{"compound": "bare TiN(100)", "system": "surface Ti atom (bonded to 5 N, and to Cl of the adsorbate; 0.1 Å below the adsorbate-free surface's top heavy atom) beside intact adsorbed SiMe3Cl, coverage 0.86 per nm²", "method": "r2SCAN on r2SCAN+rVV10 geometries", "remark": "at best metastable, as a reacted form is lower", "Bader charge of Ti (ground state) [e]": 1.82, "Bader charge of Ti (with the core hole, counting its charge) [e]": 1.45}